## B₃AlP₂Sb₂ (P3m1)
HSE results
elastic constant C13: 35.53 GPa
elastic constant C33: 291.3 GPa
elastic constant C44: 68.09 GPa
Poisson's ratio (Voigt–Reuss–Hill average): 0.195
estimated Vickers hardness (empirical correlation): 12.90 GPa
longitudinal sound velocity vl (polycrystalline): 7.098 km/s

## MgSiO3 (R3c)
GGA-PBEsol results
elastic constant C13: 115.2 GPa
elastic constant C33: 380.2 GPa
elastic constant C44: 139.5 GPa
Poisson's ratio (Voigt–Reuss–Hill average): 0.236
longitudinal sound velocity vl (polycrystalline): 10.39 km/s
transverse acoustic velocity vT in polycrystalline form: 6.107 km/s
experiment: MgSiO3 (orthorhombic): Poisson's ratio = 0.216 (single crystal, 298 K, Hill average from single-crystal elastic constants, Brillouin scattering); MgSiO3 (perovskite, Pnma): longitudinal speed of sound = 10.7 km/s (300 K), transverse speed of sound = 6.69 km/s (298 K, isotropic average)

## CoNiCu (P4mm)
GGA-PBEsol results
elastic constant C13: 169.5 GPa
elastic constant C33: 271.9 GPa
elastic constant C44: 131.2 GPa
largest local spin magnetic moment μ_spin: 1.685 Bohr magnetons
Poisson's ratio (Voigt–Reuss–Hill average): 0.315
longitudinal sound velocity vl (polycrystalline): 5.914 km/s

## CuAg (P-6m2)
GGA-PBEsol results
elastic constant C13: 93.37 GPa
elastic constant C33: 224.6 GPa
elastic constant C44: 39.39 GPa
Poisson's ratio (Voigt–Reuss–Hill average): 0.359
longitudinal sound velocity vl (polycrystalline): 4.368 km/s
transverse acoustic velocity vT in polycrystalline form: 2.046 km/s

## HfZrCB (P4/mmm)
r²SCAN results
elastic constant C13: 94.73 GPa
elastic constant C33: 413.2 GPa
elastic constant C44: 116.0 GPa
Poisson's ratio (Voigt–Reuss–Hill average): 0.233
longitudinal sound velocity vl (polycrystalline): 6.476 km/s
transverse acoustic velocity vT in polycrystalline form: 3.820 km/s

## Ba2ZnAl (P4/mmm)
GGA-PBEsol results
elastic constant C13: 18.50 GPa
elastic constant C33: 38.33 GPa
elastic constant C44: 24.06 GPa
polarization-averaged intraband plasma energy: 3.766 eV
free-carrier plasma energy in the ab plane: 3.520 eV
c-axis Drude plasma frequency: 4.216 eV

## TaPdNi₂Ge₂ (P4mm)
GGA-PBEsol results
elastic constant C13: 167.3 GPa
elastic constant C33: 291.8 GPa
elastic constant C44: 53.57 GPa
largest local spin magnetic moment μ_spin: 0.112 Bohr magnetons
Poisson's ratio (Voigt–Reuss–Hill average): 0.364
longitudinal sound velocity vl (polycrystalline): 4.945 km/s

## TlNaCdSnS₄ (I4̄)
GGA-PBEsol results
elastic constant C13: 21.96 GPa
elastic constant C33: 22.86 GPa
elastic constant C44: 10.79 GPa
Poisson's ratio (Voigt–Reuss–Hill average): 0.368
longitudinal sound velocity vl (polycrystalline): 2.908 km/s
transverse acoustic velocity vT in polycrystalline form: 1.330 km/s